Calculated properties

crystal  space group  case  theory  remark  n_defect for a 10% reduction in κL at 300 K [cm⁻³]  n_defect for a 50% reduction in κL at 300 K [cm⁻³]
zinc-blende GaAs  F4̄3m  Ta-for-Ga substitution, charge +2, no free-carrier scattering  r²SCAN + T-matrix and Boltzmann transport  this method missed its lab check on dopants that give free carriers; the defect's scattering is probably a little low  6.6e+18  9.3e+19
cubic BAs  F-43m  interstitial W, neutral  r²SCAN + T-matrix and Boltzmann transport  this method missed its lab check; rough, as a distortion around the defect is nearly unstable  1.9e+17  2e+18
diamond cubic Si  -  interstitial Pd atom, neutral  HSE06 (partly with r²SCAN force constants) + T-matrix and Boltzmann transport  the same calculation in r2SCAN missed its lab check; rough, as an atom is too loosely held to be harmonic  2.3e+18  5.1e+19
beta-Ga₂O₃  -  Se-for-O substitution, threefold (two octahedral Ga neighbors) O site, charge +2, Se relaxed off the site, no free-carrier scattering, averaged over directions  PBEsol (partly with r²SCAN force constants) + T-matrix and Boltzmann transport  the same calculation in r2SCAN missed its lab check on dopants that give free carriers; the defect's scattering is probably a little low  2e+19  3.1e+20
4H-SiC  -  interstitial N atom, 4H polytype, charge -1, no free-carrier scattering, averaged over directions  r²SCAN + T-matrix and Boltzmann transport  this method missed its lab check on dopants that give free carriers; the defect's scattering is probably a little low  3.7e+18  6.9e+19
zinc-blende Ge₀.₅Si₀.₅  -  interstitial F atom, ordered model, charge +1, no free-carrier scattering  r²SCAN + T-matrix and Boltzmann transport  this method missed its lab check on dopants that give free carriers; the real, disordered material conducts heat much less well; rough, as an atom is too loosely held to be harmonic; its structure depends on the supercell's size  5.6e+18  8.9e+19
β-Si3N4  P63/m  H on N's site, 2c (on the threefold axis) N site, charge -2, H relaxed off the site, like an interstitial beside a vacancy, no free-carrier scattering, averaged over directions  PBEsol (partly with r²SCAN force constants) + T-matrix and Boltzmann transport  the same calculation in r2SCAN missed its lab check on dopants that give free carriers; the defect's scattering is probably a little low; this method makes the pure crystal's conductivity far too high; a defect's relative effect may be much too large; rough, as an atom is too loosely held to be harmonic  7e+18  8.9e+19
α-Al₂O₃  R3̄c  As-for-O substitution, neutral, 1 unpaired electron, averaged over directions  r²SCAN + T-matrix and Boltzmann transport  this method missed its lab check; leaves out scattering by the defect's spin or reorientation  1.5e+19  2.4e+20
cubic BN  -  interstitial Cr atom, neutral  r²SCAN + T-matrix and Boltzmann transport  this method missed its lab check; may not be converged in the phonon mesh; rough, as an atom is too loosely held to be harmonic  1.6e+18  1.8e+19
sphalerite ZnTe  -  Si-for-Te substitution, charge -2, no free-carrier scattering  PBEsol (partly with r²SCAN force constants) + T-matrix and Boltzmann transport  the same calculation in r2SCAN missed its lab check on dopants that give free carriers; the defect's scattering is probably a little low; the change in the bonds probably reaches beyond the atoms calculated  2.7e+19  3.3e+20
ZnInGaO₄  R3m  Pt-for-Ga substitution, ordered model, neutral, 1 unpaired electron, averaged over directions  HSE06 (partly with r²SCAN force constants) + T-matrix and Boltzmann transport  the same calculation in r2SCAN missed its lab check; leaves out scattering by the defect's spin or reorientation; the real, disordered material conducts heat much less well  1.4e+19  3.5e+20